We ran r2SCAN+rVV10 with HSE06 band edges on trigonal GeO2 (10-10)/monoclinic HfZrO4 (10-2) [ferroelectric hafnia (210)] and found that its VBO (GeO2 relative to HfZrO4) is -0.72 eV and its CBO (GeO2 relative to HfZrO4) is -1.01 eV.
We ran r2SCAN+rVV10 with HSE06 band edges on AlGa3N4 (010) [wurtzite (11-20)]/ZnO (11-20) and found that its VBO (AlGa3N4 relative to ZnO) is 0.58 eV and its CBO (AlGa3N4 relative to ZnO) is 1.79 eV.
When CrO2 (110) deposited on SiC2N4 (100) is calculated with r2SCAN+rVV10 with HSE06 band edges (remark: this method failed a lab check: a barrier's change between two metals on one substrate), the Φ_Bn is 4.77 eV and the Φ_Bp is 0.80 eV.
We ran r2SCAN+rVV10 with HSE06 band edges on TiN (100) deposited on Al4C3 (0001) (remark: this method failed a lab check: a barrier's change between two metals on one substrate) and found that its Φ_Bn is 0.52 eV and its Φ_Bp is 1.63 eV.
When P-4m2 Si3Ge(112) [diamond structure (110)] on P2/c GdTaO4(001) is calculated with r2SCAN+rVV10, the interfacial work of separation is 1.17 J/m², the shortest nearest-neighbor distance across the interface is 1.71 Å and the interface dipole (ID) is 0.85 eV.
We ran r2SCAN+rVV10 on La(001) on La2O3(0001) (A-type sesquioxide structure) and found that its interfacial spacing d is 2.29 Å.
When Cd3Ca on top of Al2O3 is calculated with r2SCAN with HSE06 band edges (remark: a learned potential made the glass; doubtful), the Φ_Bp is 4.841 eV.
We ran r2SCAN+rVV10 on Ta2C (10-10)/Nb5Ge3 (110) and found that its interfacial work of separation is 6.36 J/m², its shortest nearest-neighbor distance across the interface is 2.05 Å and its junction contact potential is 1.37 eV.
We ran r2SCAN+rVV10 on In4Sn3O12 (01-1)/TiO2 (110) (P4_2/mnm) and found that its interfacial work of separation is 1.15 J/m², its shortest nearest-neighbor distance across the interface is 1.89 Å and its interface dipole (ID) is 0.06 eV.
We ran r2SCAN+rVV10 on SrMg2As2 (0001)/GaGeTe (0001) and found that its interfacial work of separation is 0.28 J/m², its shortest nearest-neighbor distance across the interface is 3.10 Å and its interface dipole (ID) is 0.13 eV.
We ran r2SCAN with HSE06 band edges on the CrB/O-terminated diamond (110) metal-semiconductor junction (remark: this method failed its lab check) and found that its Φ_Bn is 1.95 eV and its Φ_Bp is 3.35 eV.
When Pd with W in solid solution (600 K) is calculated with r2SCAN meta-GGA, the grain boundary segregation free energy is -0.253 eV, the E_seg,min is -0.555 eV and the volume change per solute atom is -0.560 Å³.
When amorphous Ga0.9Y0.1O0.91N0.39 on monolayer WSe2 is calculated with dielectric-dependent PBE0 (remark: a learned potential made the glass; this method failed its lab check), the calculated band gap of the dielectric is 3.528 eV.
We ran r2SCAN with HSE06 band edges on crystalline Hf3Ta on top of ZrO2 (remark: a learned potential made the glass; doubtful) and found that its Φ_Bp is 4.378 eV.
We ran r2SCAN with hybrid band edges on a film of B0.8Ba0.2O1.4 on monolayer WSe2 (remark: a learned potential made the glass; this method failed its lab check) and found that its conduction band offset (barrier for electrons) is 2.662 eV and its valence band offset (barrier for holes) is 3.962 eV.
When InP3 on SiGe(110) is calculated with r2SCAN with HSE06 band edges (remark: this method failed its lab check), the Φ_Bn is 0.73 eV and the Φ_Bp is 0.31 eV.